Within RPBE//r2SCAN+rVV10, the reaction O-H* + O-W(NtBu)2(NMe2)* → (O)2W(NtBu)2* + HNMe2 (later ligand exchange; following O-H* + W(NtBu)2(NMe2)2 → O-W(NtBu)2(NMe2)* + HNMe2; the grafted W is bonded to one O and two OH of the surface) on hydroxylated α-Al2O3(0001) surface bearing 15.3 bridging OH per nm² (simulation cell of area 1.37 nm²) (remark: not checked against measurements) is found to have a reaction energy to the separated products, at the best site found of -0.35 eV and a reaction energy to the bound products, pre-desorption of 0.04 eV.